Calculated properties

Q: What does HSE06 ΔSCF on r²SCAN+rVV10 geometries give for an N atom (bonded to N) of intact adsorbed N2O on hydroxyl-covered monoclinic HfO₂(001) with a bridging OH density of 7.6 × 10¹⁴ cm⁻² (surface coverage 0.95 nm⁻²) (remark: not checked against measurements; less sure, as electrons probably drifted into a level that the hole pulls down)?
A: The ΔBE(N 1s) vs. N bonded to N in N₂O(g) is -0.97 eV.

Q: What does r²SCAN+rVV10 give for the reaction GeH3Cl(g) → GeH3* + Cl* (dissociative adsorption) at two neighbouring rebonded atoms at a step's foot (bare Si and bare Si) on stepped Si(001)-(2×1) with rebonded SB steps, H-terminated except at the reaction site (A = 4.73 nm² per surface cell)?
A: The Ge-Si bond length of the newly formed bond in the product is 2.38 Å and the Cl-Si bond length of the newly formed bond in the product is 2.09 Å.

Q: What does ωB97M-V/C-PCM//B3LYP-D4 with no outer waters give for the reaction [Au(C₂H₃N₃)(H₂O)₃]³⁺ + C₂H₃N₃ ⇌ [Au(C₂H₃N₃)₂(H₂O)₂]³⁺ + H₂O in aqueous solution (ligand, in any protonation state: 1,2,4-triazole) (remark: the same calculation in ωB97M-V/SMD missed its lab check)?
A: The log K for binding at 25 °C is 18.6.

Q: What does rev-vdW-DF2 give for the band of the Si-O stretch of OH bonded to Si (mixed with the bend of OH bonded to Si; one mode per cell) at the reacting site after the step O-Hf(OMe)3* → O-HfH(OMe)2* + H2C=O (earlier: Hf(OMe)4 monomer binds at O-H and loses OMe as MeOH) on α-cristobalite SiO2(101) with 4.9 single silanols per nm² (1.6 nm² cell) (remark: the product may have lower forms)?
A: The bond length averaged over the stretching bonds is 1.627 Å.